{"formula": "amorphous ZrO2 on 3C-SiC", "xc": "DFT-r2SCAN", "remark": "a learned potential made the glass; this method failed its lab check", "insulator density [g/cm³]": 5.262, "insulator's optical permittivity": 4.525}
{"formula": "YScO3(001) grown on Ta(110)", "xc": "r2SCAN+rVV10", "remark": "an idealized interface; this method failed its lab check", "inverse interface capacitance with relaxed ions [m²/F]": -0.6, "added equivalent oxide thickness with relaxed ions [Å]": -0.2}
{"formula": "RbSmO2(10-14) contacted by fcc Co(110)", "xc": "r2SCAN+rVV10 with HSE06 band edges", "remark": "this method failed a lab check: a barrier's change between two metals on one substrate; 4f levels left out", "electron barrier [eV]": 1.36, "hole barrier [eV]": 3.53}
{"formula": "PtSb on β-Ga2O3(100)", "xc": "r2SCAN with HSE06 band edges", "remark": "this method failed its lab check", "electron barrier [eV]": 1.22, "hole barrier [eV]": 2.96}